First-principles data

DFT (r2SCAN) predicts that ZnSr₄O₅ (I4) has an enthalpy of formation of -2.6 eV per atom.
DFT (r2SCAN) gives VSc₈Gd₇O₁₆ (R3̄m) an enthalpy of formation of -3.0 eV per atom.
DFT (r2SCAN) gives LiMg6Cu (I4/mmm) an enthalpy of formation of 0.0 eV per atom.
DFT (r2SCAN) gives wurtzite ZnO (P63mc) (no spin) an enthalpy of formation of -1.6 eV per atom. In experiments on ZnO (zincite, P63mc), the formation enthalpy is -348.28 kJ/mol (298 K).
DFT (PBEsol) gives MoTi₇Ca₃₂N₃₂ (P1) an enthalpy of formation of -1.2 eV per atom.
r²SCAN+rVV10 gives MgCu₂SiTe₃S (Cm) an enthalpy of formation of -0.4 eV per atom.
DFT (r2SCAN) gives Pr2VSbO8 (I-4m2) an enthalpy of formation of -2.8 eV per atom.
DFT (r2SCAN) predicts that Cu₆GeWS₈ (P6₃mc) has an enthalpy of formation of -0.5 eV per atom.
DFT (r2SCAN) predicts that SnAuNa (Imm2) has an enthalpy of formation of -0.4 eV per atom.
hybrid DFT (HSE06) gives BeHgS₂ (I4̄2d) an enthalpy of formation of -0.7 eV per atom.
r²SCAN+rVV10 gives GaCs₂F₅ (Pnma) an enthalpy of formation of -3.1 eV per atom.
DFT (PBEsol) gives SnLaO (P4/nmm) an enthalpy of formation of -2.2 eV per atom.